regular As-As bond with added F near the interface of Al2O3 on As-terminated In0.5Ga0.5As(001), 1.2 Å beneath the top (001) surface of In0.5Ga0.5As, As-terminated, in contact with Al2O3, interface 1 by TASK (remark: one site in one model; one charge is only metastable; the passivant doesn't stay bonded at the defect; includes a wider rearrangement of the stack; the same calculation in HSE06 missed its lab check) -> transition level above valence band of In0.5Ga0.5As (+1/0) -0.81 eV, transition level above valence band of In0.5Ga0.5As (0/-1) -0.22 eV